| crystal | case | method | remark | ²H C_Q [MHz] | EFG tensor asymmetry |
|---|---|---|---|---|---|
| InGaZnO4 (amorphous, low density, 5.53 g/cm³) | H atom (of a hydroxyl; nearest O at 0.964 and 2.50 Å; its O has In at 2.15 Å (which has 6 O), In at 2.19 Å (6 O), In at 2.48 Å (6 O)) at interstitial H (charge +1; as a hydroxyl; nearest metals In at 2.6 Å, Zn at 2.7 Å, In at 2.8 Å, Ga at 3.0 Å and In at 3.1 Å) | r2SCAN meta-GGA | such values missed their lab check, which had only other elements; a learned potential made the glass | 0.309 | 0.03 |